Computed values

r2SCAN ΔSCF run on Si, Ga_Si-S_Si associate, charge +1, atom: S with 3 Si at 2.36 Å and 1 Ga at 2.64 Å, part of the defect (remark: such values missed their lab check, which had only other elements; one k-point can split like atoms by about 0.3 eV) finished: initial-state component of the S 2p XPS chemical shift, referenced to sulfur substituting for silicon in the 0 charge state = 0.64 eV
r2SCAN ΔSCF run on ZnO, S_O-S_O associate, charge +2, atom: S with 1 S at 2.16 Å and 4 Zn at 2.33 to 2.74 Å, part of the defect (remark: such values missed their lab check, which had only other elements) finished: initial-state component of the S 2p XPS chemical shift, referenced to sulfur substituting for oxygen in the 0 charge state = 2.75 eV
r2SCAN ΔSCF run on alpha-quartz SiO2, S_O-F_i associate, charge +1, atom: S with 1 F at 1.63 Å and 2 Si at 2.22 to 2.23 Å, part of the defect (remark: such values missed their lab check, which had only other elements) finished: initial-state component of the S 2p XPS chemical shift, referenced to sulfur substituting for oxygen in the 0 charge state = 4.75 eV